We ran LDA on Al2B3N2P3 (No. 8) and found that its density of states within about 0.2 eV of the Fermi level is 0.124 states/eV per atom. We ran PBEsol on Ba2BiNbO6 (No. 123) and found that its density of states within about 0.2 eV of the Fermi level is 0.118 states/eV per atom.